Simulation summary

crystal, space group, case, theory, remark, magnetic moment [μB/atom]
Ta2Ag9Ni, P4/mmm, on the lattice of Ta2Pt9Ni, LDA, "doubtful: a missing or small moment may come from starting with too little spin, or none", 0.00